First-principles data

transition-state theory on ωB97M-V//r2SCAN+rVV10 gives the reaction [C4H7O2]* + Ru(tmm)(CO)3 → [C4H7O2]Ru(tmm)(CO)2* + CO (Ru(tmm)(CO)3 = tricarbonyl(trimethylenemethane)ruthenium) at a full inhibitor layer of butanoic acid (bound by nPrCOOH + OH* → C4H7O2* + H2O; 0.7 per nm²) on methylated amorphous SiO2 (a model of SiOCH), with 2.8 Si-CH3 and 1.4 OH per nm² (1.45 nm² cell, gas at 10 Pa) (remark: not checked against measurements; an unconfirmed saddle; one patch of a glass that a learned potential made; the slab may have a lower form; with estimated vibrations) a log10 of the rate constant of the reaction from the adsorbed state in s⁻¹ (250 °C) of -5.0.